Computed values

compound & space group & system & method & remark & result \\
\hline
HfZr5TiN7 & Cm & - & LDA & - & electronic density of states near the Fermi level (within about 0.4 eV) 0.343 states/eV per atom \\
tetragonal intermetallic Ni$_3$CuAl$_2$ & P4/mmm & - & TM & - & electronic density of states near the Fermi level (within about 0.4 eV) 0.481 states/eV per atom \\
orthorhombic Ti$_3$Pt$_2$Si$_3$ (titanium platinum silicide) & Cmcm & Ta$_{\mathrm{Ti}}$ (15-fold site), 1 in 18 & r2SCAN & - & electronic density of states near the Fermi level (within about 0.4 eV) 0.533 states/eV per atom \\
trigonal PtPbAsO$_6$ & P312 & H$_{\mathrm{i}}$[0], 27-atom cell & HSE06 & - & electronic density of states near the Fermi level (within about 0.4 eV) 0.204 states/eV per atom \\
MgYSn2 & P4/mmm & neutral Sn-on-Y antisite, 32-atom cell & HSE06 & - & electronic density of states near the Fermi level (within about 0.4 eV) 0.406 states/eV per atom \\
trigonal Ir$_2$InO$_6$ (iridium indium oxide) & P-31m & - & mBEEF & - & electronic density of states near the Fermi level (within about 0.4 eV) 0.558 states/eV per atom; near-E$_F$ spin polarization -25.65 %; maximum local spin moment 0.870 Bohr magnetons \\
orthorhombic Sc$_4$BiTe$_3$ (scandium bismuth telluride) & Cmmm & - & HSEsol+SOC & - & electronic density of states near the Fermi level (within about 0.4 eV) 0.508 states/eV per atom \\
monoclinic Ca$_2$Nb$_3$O$_8$ (calcium niobium oxide) & C2/m & - & LDA & doubtful: a missing or small moment may come from starting with too little spin, or none & electronic density of states near the Fermi level (within about 0.4 eV) 0.303 states/eV per atom \\
hexagonal ordered Hf$_{0.5}$Zr$_{0.5}$Re$_2$ & P6$_3$mc & - & rSCAN & - & electronic density of states near the Fermi level (within about 0.4 eV) 0.831 states/eV per atom \\
IrCo3Si2 & Pmc21 & neutral Si vacancy (10-fold site), 24-atom cell & r²SCAN+rVV10 & - & electronic density of states near the Fermi level (within about 0.4 eV) 0.623 states/eV per atom; near-E$_F$ spin polarization -41.34 %; total spin magnetic moment of the cell 14.52 Bohr magnetons; maximum local spin moment 1.631 Bohr magnetons \\
Sc4Zn3Al & R-3m & - & vdW-DF3-opt1 & - & electronic density of states near the Fermi level (within about 0.4 eV) 0.773 states/eV per atom \\
Zr5TaSb2 & C2/c & - & PBEsol & - & electronic density of states near the Fermi level (within about 0.4 eV) 0.826 states/eV per atom \\
hexagonal Rh$_6$BSn$_4$ & P6$_3$/mmc & - & r2SCAN & - & electronic density of states near the Fermi level (within about 0.4 eV) 0.255 states/eV per atom \\
monoclinic In$_5$GaAs$_2$Sb$_4$ & Pm & P$_{\mathrm{Sb}}$ (site 4 of 4), 1 in 8 & r²SCAN+SOC & - & electronic density of states near the Fermi level (within about 0.4 eV) 0.461 states/eV per atom \\
monoclinic intermetallic Au$_2$Ag$_3$In$_2$ & C2/m & - & r²SCAN+SOC & - & electronic density of states near the Fermi level (within about 0.4 eV) 0.264 states/eV per atom \\
rhombohedral intermetallic Sc$_2$NiZn$_3$ & R-3m & Sc$_{\mathrm{Ni}}$[0], 24-atom cell & WC & - & electronic density of states near the Fermi level (within about 0.4 eV) 0.825 states/eV per atom \\